[r2SCAN] CrO2(OH) (P1, no. 1): crystallographic density Dx = 3.06 g/cm3, crystal binding energy relative to isolated atoms = 4.43 eV atom⁻¹
[r2SCAN] RaBaPbO4 (P4/mmm): crystallographic density Dx = 8.25 g/cm3, ΔE vs. competing phases = 4 meV atom⁻¹, crystal binding energy relative to isolated atoms = 4.69 eV atom⁻¹
[r2SCAN] MnFeCoNi (F-43m): crystallographic density Dx = 7.95 g/cm3, ΔE vs. competing phases = 60 meV atom⁻¹, crystal binding energy relative to isolated atoms = 4.51 eV atom⁻¹, density of states at the Fermi level = 0.55 per eV per atom
[r²SCAN+U] CoSnO3 (cobalt metastannate) (R-3, no. 148): crystallographic density Dx = 6.56 g/cm3, ΔE vs. competing phases = 26 meV atom⁻¹
[r²SCAN+U] Ni2Mn3Ti3O12 (R3, no. 146): crystallographic density Dx = 4.97 g/cm3, ΔE vs. competing phases = 20 meV atom⁻¹
[r²SCAN+D4] BiBr3 (bismuth tribromide) (Cmcm, no. 63): crystallographic density Dx = 6.19 g/cm3, ΔE vs. competing phases = 38 meV atom⁻¹ [experimental value: BiBr3 (P21/c): density 5720 kg/m³ (298 K)]
[PBEsol] CsTaB2O6 (Amm2): crystallographic density Dx = 4.90 g/cm3
[r²SCAN+rVV10] Cu(IO3)3 (R-3, no. 148): crystallographic density Dx = 5.49 g/cm3, crystal binding energy relative to isolated atoms = 2.98 eV atom⁻¹
[r2SCAN] Ta4Ir3Pd (P4/mmm, no. 123): crystallographic density Dx = 18.36 g/cm3, crystal binding energy relative to isolated atoms = 7.72 eV atom⁻¹, density of states at the Fermi level = 0.68 per eV per atom
[r2SCAN] RbInSn2Te6 (P1, no. 1): crystallographic density Dx = 4.90 g/cm3, ΔE vs. competing phases = -1 meV atom⁻¹, crystal binding energy relative to isolated atoms = 2.80 eV atom⁻¹
[r²SCAN+U] CoMnF4 (P2/m, no. 10): crystallographic density Dx = 4.29 g/cm3, ΔE vs. competing phases = 46 meV atom⁻¹
[r2SCAN] AgPb3O6 (C2/m, no. 12): crystallographic density Dx = 7.04 g/cm3, ΔE vs. competing phases = 149 meV atom⁻¹, crystal binding energy relative to isolated atoms = 3.58 eV atom⁻¹, density of states at the Fermi level = 0.11 per eV per atom
[r²SCAN+rVV10] NbSeI3 (P2/c): crystallographic density Dx = 5.33 g/cm3, ΔE vs. competing phases = 5 meV atom⁻¹, crystal binding energy relative to isolated atoms = 3.40 eV atom⁻¹
[PBE] Ho2Tl (P63/mmc, no. 194): crystallographic density Dx = 10.54 g/cm3, ΔE vs. competing phases = 20 meV atom⁻¹, density of states at the Fermi level = 1.21 per eV per atom
[r2SCAN] Ca3Mn2Bi2Te2 (R-3m, no. 166): crystallographic density Dx = 5.53 g/cm3, ΔE vs. competing phases = 5 meV atom⁻¹, crystal binding energy relative to isolated atoms = 3.51 eV atom⁻¹
[r²SCAN+U] CoSnF4 (C2/c, no. 15): crystallographic density Dx = 5.22 g/cm3
[r²SCAN+rVV10] NaLi2AlF6 (P-1, no. 2): crystallographic density Dx = 3.07 g/cm3, ΔE vs. competing phases = 13 meV atom⁻¹, crystal binding energy relative to isolated atoms = 4.81 eV atom⁻¹
[PBE] Li2RhF7 (P42/m, no. 84): crystallographic density Dx = 2.50 g/cm3, ΔE vs. competing phases = 26 meV atom⁻¹, crystal binding energy relative to isolated atoms = 3.74 eV atom⁻¹, density of states at the Fermi level = 0.97 per eV per atom
[r²SCAN+rVV10] Ba2Cd3Al (R-3m, no. 166): crystallographic density Dx = 6.20 g/cm3, ΔE vs. competing phases = 70 meV atom⁻¹, crystal binding energy relative to isolated atoms = 2.32 eV atom⁻¹, density of states at the Fermi level = 0.75 per eV per atom
[r2SCAN] NaLi2TaTe4 (P-42m): crystallographic density Dx = 3.61 g/cm3, ΔE vs. competing phases = 43 meV atom⁻¹, crystal binding energy relative to isolated atoms = 3.44 eV atom⁻¹
[r2SCAN] TiAuIn (Cmcm, no. 63): crystallographic density Dx = 10.58 g/cm3, ΔE vs. competing phases = 42 meV atom⁻¹, crystal binding energy relative to isolated atoms = 3.84 eV atom⁻¹, density of states at the Fermi level = 0.42 per eV per atom
[r2SCAN] half-Heusler ScPtBi: crystallographic density Dx = 10.92 g/cm3, ΔE vs. competing phases = -176 meV atom⁻¹, crystal binding energy relative to isolated atoms = 5.06 eV atom⁻¹, density of states at the Fermi level = 0.01 per eV per atom
[r²SCAN+U] Cu3FeF6 (R-3, no. 148): crystallographic density Dx = 4.18 g/cm3, ΔE vs. competing phases = 176 meV atom⁻¹
[r²SCAN+rVV10] Li2MgSiSe4 (P-42c, no. 112): crystallographic density Dx = 3.39 g/cm3, crystal binding energy relative to isolated atoms = 3.71 eV atom⁻¹
[r2SCAN] LaY3 (Pm-3m, no. 221), spin-restricted: crystallographic density Dx = 4.90 g/cm3, crystal binding energy relative to isolated atoms = 3.99 eV atom⁻¹, density of states at the Fermi level = 1.94 per eV per atom
[r²SCAN+D4] (P3N3Br6)(Br2) (Cm, no. 8): crystallographic density Dx = 3.17 g/cm3, ΔE vs. competing phases = 55 meV atom⁻¹
[r²SCAN+U] KNiF6 (R-3m, no. 166): crystallographic density Dx = 3.19 g/cm3
[r2SCAN] MgBe2H6 (C2/c): crystallographic density Dx = 1.03 g/cm3, ΔE vs. competing phases = 17 meV atom⁻¹, crystal binding energy relative to isolated atoms = 2.72 eV atom⁻¹
[HSE06] Tl2AgCuF6 (Fm-3m, no. 225): crystallographic density Dx = 7.16 g/cm3
[r2SCAN] Mg3VO4 (P2/c, no. 13): crystallographic density Dx = 4.13 g/cm3, ΔE vs. competing phases = 13 meV atom⁻¹, crystal binding energy relative to isolated atoms = 5.43 eV atom⁻¹
[r2SCAN] KAgCu(CN)3 (Cm): crystallographic density Dx = 2.60 g/cm3, ΔE vs. competing phases = 268 meV atom⁻¹, crystal binding energy relative to isolated atoms = 4.88 eV atom⁻¹
[r2SCAN] Ca2AlAsO6 (R-3, no. 148): crystallographic density Dx = 4.59 g/cm3, crystal binding energy relative to isolated atoms = 5.48 eV atom⁻¹